Simulation summary

With DFT (PBEsol), we obtain for randomly placed interstitial C atoms in CoSi2 (Fm-3m) (12.1 per 100 lattice sites, begun near sites of Co, with those atoms pushed between the sites instead) (remark: the lattice partly rebuilt itself on relaxing; a cell changed shape, which a film might not allow; not fully relaxed; cells with the interstitials begun elsewhere end lower) a typical C–C nearest-neighbor distance of 2.94 angstrom, a typical shortest C–Co distance for each C atom of 3.13 angstrom, a typical shortest C–Si distance for each C atom of 1.85 angstrom, a typical Co–Co nearest-neighbor distance of 2.56 angstrom, a typical shortest Co–Si distance for each Co atom of 2.24 angstrom and a typical Si–Si nearest-neighbor distance of 2.49 angstrom.